First-principles data

Gd3ScO in Pm-3m, no. 221, +1.2% (001) biaxial strain / hybrid DFT (HSE06) (remark: not the ground state) / magnetic moment 4.95 μ_B/atom
MoAu6Al in P4/mmm, no. 123 / DFT-PBEsol (remark: not the ground state) / aggregate shear-wave velocity V_S 1.266 km/s / elastic-constant Debye temperature T_D 167.4 K